Calculated properties

Within r²SCAN+rVV10, CdZnSeS in R3m is found to have a mass density of 5.06 g/cc, an energy relative to competing phases of 38 meV per atom and a cohesive energy (E_coh) of 3.01 eV atom⁻¹.